{"formula": "free-standing rock-salt (Fm-3m) MgO(210) slab with 14 cation layers", "case": "uncovered surfaces", "xc": "r2SCAN+rVV10", "remark": "not checked against measurements", "cation layer 1–2 spacing (surface layer = 1, avg. of both sides) [angstrom]": 0.956, "cation layer 2–3 spacing (surface layer = 1, avg. of both sides) [angstrom]": 0.731, "cation layer 3–4 spacing (surface layer = 1, avg. of both sides) [angstrom]": 1.083, "cation layer 4–5 spacing (surface layer = 1, avg. of both sides) [angstrom]": 0.908, "cation layer 5–6 spacing (surface layer = 1, avg. of both sides) [angstrom]": 0.931, "cation layer 6–7 spacing (surface layer = 1, avg. of both sides) [angstrom]": 0.940}
{"formula": "substrate-free film of 3 cation layers cut parallel to (0001) from a wurtzite-type ZnO crystal (P63mc)", "case": "bare, faces named by its polarization as cut", "xc": "r2SCAN+rVV10", "remark": "not checked against measurements; the film left that phase as it relaxed, and what it became depends on the search", "interlayer spacing between cation layers 1 and 2 (numbered from the positively polarized surface) [angstrom]": 2.378, "interlayer spacing between cation layers 2 and 3 (numbered from the positively polarized surface) [angstrom]": 2.381}
{"formula": "a free-standing (100) film of 6 cation layers cut from polar orthorhombic (Pca21) ZrO2", "case": "polar axis c, at -3% biaxial strain, bare", "xc": "r2SCAN+rVV10", "remark": "not checked against measurements", "cation layer 1–2 spacing (surface layer = 1, avg. of both sides) [angstrom]": 2.743, "cation layer 2–3 spacing (surface layer = 1, avg. of both sides) [angstrom]": 2.714, "cation layer 3–4 spacing (surface layer = 1, avg. of both sides) [angstrom]": 2.705}
{"formula": "unsupported (011) thin film of polar orthorhombic HfO2 (space group Pmn21) with a thickness of 3 metal-atom layers", "case": "surfaces labeled by the direction of P in the as-cut film, nothing adsorbed, axes of the 3.4 × 5.1 × 3.8 Å cell", "xc": "r2SCAN+rVV10", "remark": "not checked against measurements; the film left that phase as it relaxed, and what it became depends on the search", "interlayer spacing between cation layers 1 and 2 (numbered from the positively polarized surface) [angstrom]": 3.161, "interlayer spacing between cation layers 2 and 3 (numbered from the positively polarized surface) [angstrom]": 3.161}
{"formula": "free-standing rutile (P42/mnm) TiO2(100) slab with 10 cation layers", "case": "uncovered surfaces", "xc": "r2SCAN+rVV10", "remark": "not checked against measurements", "vertical distance from cation layer 1 to cation layer 2, counted from the face where the vacuum level is higher [angstrom]": 2.240, "vertical distance from cation layer 2 to cation layer 3, counted from the face where the vacuum level is higher [angstrom]": 2.333, "vertical distance from cation layer 3 to cation layer 4, counted from the face where the vacuum level is higher [angstrom]": 2.275, "vertical distance from cation layer 4 to cation layer 5, counted from the face where the vacuum level is higher [angstrom]": 2.308, "vertical distance from cation layer 5 to cation layer 6, counted from the face where the vacuum level is higher [angstrom]": 2.280, "vertical distance from cation layer 6 to cation layer 7, counted from the face where the vacuum level is higher [angstrom]": 2.308}
{"formula": "a free-standing (001) film of 5 cation layers cut from monoclinic (P21/c) Hf0.5Zr0.5O2", "case": "Hf and Zr in alternate planes, bare", "xc": "r2SCAN+rVV10", "remark": "not checked against measurements", "vertical distance from cation layer 1 to cation layer 2, counted from the face where the vacuum level is higher [angstrom]": 2.647, "vertical distance from cation layer 2 to cation layer 3, counted from the face where the vacuum level is higher [angstrom]": 2.642, "vertical distance from cation layer 3 to cation layer 4, counted from the face where the vacuum level is higher [angstrom]": 2.640, "vertical distance from cation layer 4 to cation layer 5, counted from the face where the vacuum level is higher [angstrom]": 2.644}
{"formula": "substrate-free film of 3 cation layers cut parallel to (0001) from a wurtzite-type AlN crystal (P63mc)", "case": "2×2 in-plane supercell, A = 33 Å², 3 OH⁻ added to the positive termination and an equal number of H⁺ to the negative one", "xc": "r2SCAN+rVV10", "remark": "not checked against measurements", "interlayer spacing between cation layers 1 and 2 (numbered from the positively polarized surface) [angstrom]": 2.700, "interlayer spacing between cation layers 2 and 3 (numbered from the positively polarized surface) [angstrom]": 2.491}